DFT results

crystal, symmetry, system, method, mean outward relaxation of the nearest neighbours around the defect [Å], largest displacement of a host atom [Å]
VRb₂F₄, "I4/mmm, No. 139", "neutral F vacancy (Vac_F) (next to 2 V), 28-atom cell", r2SCAN meta-GGA, -0.080, 0.124
TaIrCoAl, R3m, "neutral Co-on-Ir antisite, 32-atom cell", GGA-PBEsol, -0.057, 0.064
Fe₆MgGe₆, "P6/mmm, No. 191", "neutral Ge vacancy (V_Ge) (site 2 of 3), 39-atom cell", r2SCAN meta-GGA, 0.005, 0.091
Cu₄Te₂S, "P2₁/m, No. 11", "neutral Cu vacancy (V_Cu) (site 2 of 3), 28-atom cell", r2SCAN meta-GGA, -0.180, 0.424